## BaNi₂Sb₂ [I4/mmm]
r²SCAN results
ΔHf: -0.58 eV/atom

## K₅(CN₂)₃ [Im3̄m]
r²SCAN results
ΔHf: -0.47 eV/atom

## Mg₂Pd₃Pt [Cmmm]
r²SCAN results
ΔHf: -0.59 eV/atom

## GaAl₁₁ [P6/mmm]
r²SCAN results
ΔHf: 0.12 eV/atom

## Sr3In2GeSi [Imm2]
r²SCAN results
ΔHf: -0.57 eV/atom

## Zr₆PtGe₂ [P6̄2m]
r²SCAN results
ΔHf: -0.76 eV/atom

## ScRhSn₄ [I4/mcm]
r²SCAN results
ΔHf: -0.36 eV/atom

## CsNi(CN)2Cl [I4/mmm]
r²SCAN results
ΔHf: -0.50 eV/atom